Computed values

An ordered alloy with Cd on 1 of 8 Al sites in AlN [P63mc] (wurtzite structure, neutral Al7CdN8 cell of symmetry P3m1, in shear on (10-10) along [-12-10], other stresses relaxed) was studied in RPBE (remark: not checked against measurements; earlier instabilities weren't tested), where its ideal shear strength (ISS) taken as the first peak in true stress equals 14.4 GPa, its shear strain (engineering) at peak stress equals 24.5 % and its relative change in ideal shear strength τ_max vs. the pure host equals -19.9 %.